First-principles data

According to HISS, a substitutional carbon defect (C_Si) near the SiO$_{2}$-on-SiC interface (4H polytype, (1$\bar{1}$00) plane) (2.0 Å into the 4H-SiC from interface 1, at a site bonded to 4 C) (remark: one site in one model; the same calculation in HSE06 missed its lab check) has a transition level above valence band of 4H-SiC (+1/0) of 0.79 eV and a transition level above valence band of 4H-SiC (0/-1) of 3.39 eV.
At the HSE06 level, Ti on Ga's site in ZnInGaO4 in R3m (ordered model, charge +1) (remark: its small supercell probably lowers the symmetry) shows a distance from Ti to O (the 3 nearest O) of 1.86 Å, a stretching force constant between Ti and O (the 3 nearest O) of 12.1 eV/Å², a distance from Ti to O (the 4th nearest O) of 1.95 Å, a stretching force constant between Ti and O (the 4th nearest O) of 4.3 eV/Å², a distance from Ti to O (the 5th nearest O) of 1.97 Å and a stretching force constant between Ti and O (the 5th nearest O) of 4.3 eV/Å².